Calculated properties

When N at the O position (N_O) (next to 2 Ta) in NbO5Ta in Pm, No. 6 (1/20 substitution) is calculated with PBE0@PBE, the calculated widest gap near the Fermi level is 2.840 eV, the calculated gap between filled and empty levels is 2.840 eV, the net spin moment of the cell is 1 μB and the largest spin moment on one atom is 0.269 μB.

We ran RPBE on GaAlPSb in I212121 and found that its calculated widest gap near the Fermi level is 0.527 eV and its calculated gap between filled and empty levels is 0.527 eV.

When Al2GaInN4 in I-4, No. 82 is calculated with HSE06+D3(BJ), the calculated widest gap near the Fermi level is 3.318 eV and the calculated gap between filled and empty levels is 3.318 eV.

We ran AM05 on ordered Hf0.5Zr0.5S2 in P-3m1, No. 164 and found that its calculated widest gap near the Fermi level is 0.852 eV and its calculated gap between filled and empty levels is 0.852 eV.

We ran HSE on B at the Be position (B_Be) in AsBeNa in P63/mmc, No. 194 (1/8 substitution) (remark: doubtful: the run may have ended in a false, metastable or unconverged electronic or spin state) and found that its calculated widest gap near the Fermi level is 0.809 eV, its calculated gap between filled and empty levels is 0.000 eV, its net spin moment of the cell is 0.500 μB and its largest spin moment on one atom is 0.132 μB.

We ran r²SCAN+rVV10 on H2NaO2Rb in Pm, No. 6 and found that its calculated widest gap near the Fermi level is 3.092 eV and its calculated gap between filled and empty levels is 3.092 eV.

We ran GGA-PBEsol on P substituting for Si in 3C-SiC in F-43m (1 in 16) and found that its calculated widest gap near the Fermi level is 1.246 eV and its calculated gap between filled and empty levels is 0.000 eV. When undoped SiC (3C, F-43m) is measured, the band gap is 2.2 eV (bulk).

When Mg at the Al position (Mg_Al) in diaspore (AlHO2) (25% Mg-doped) is calculated with TPSS, the calculated widest gap near the Fermi level is 6.147 eV and the calculated gap between filled and empty levels is 0.000 eV.